## C₉H₁₆O₅S (space group #4)
r2SCAN+rVV10 shifted to the HSE06 gap results
photon energy at which the direct absorption coefficient reaches 1 μm⁻¹: 6.28 eV
theoretical energy difference ΔE (absorption onset minus band gap): 0.04 eV
photon energy at which the direct absorption coefficient reaches 10 μm⁻¹: 7.59 eV
α_direct at λ = 589 nm: 0.00 per μm
maximum theoretical PV efficiency for a 0.5-micrometer-thick absorber (direct absorption only): 0.0 %

## EuGdV2O8 (space group I-4m2)
r2SCAN shifted to the HSE06 gap results
photon energy at which the direct absorption coefficient reaches 1 μm⁻¹: 3.46 eV
theoretical energy difference ΔE (absorption onset minus band gap): 0.00 eV
photon energy at which the direct absorption coefficient reaches 10 μm⁻¹: 6.68 eV
α_direct at λ = 589 nm: 0.00 per μm
maximum theoretical PV efficiency for a 0.5-micrometer-thick absorber (direct absorption only): 1.4 %

## Zn2GeS4 (space group I-42m)
r2SCAN shifted to the HSE06 gap results
photon energy at which the direct absorption coefficient reaches 1 μm⁻¹: 3.68 eV
theoretical energy difference ΔE (absorption onset minus band gap): 0.06 eV
photon energy at which the direct absorption coefficient reaches 10 μm⁻¹: 4.08 eV
α_direct at λ = 589 nm: 0.00 per μm
maximum theoretical PV efficiency for a 0.5-micrometer-thick absorber (direct absorption only): 0.7 %

## BaHgBr₄ (space group #88)
r2SCAN+rVV10 shifted to the HSE06 gap results
photon energy at which the direct absorption coefficient reaches 1 μm⁻¹: 3.51 eV
theoretical energy difference ΔE (absorption onset minus band gap): 0.02 eV
photon energy at which the direct absorption coefficient reaches 10 μm⁻¹: 3.87 eV
α_direct at λ = 589 nm: 0.00 per μm
maximum theoretical PV efficiency for a 0.5-micrometer-thick absorber (direct absorption only): 1.2 %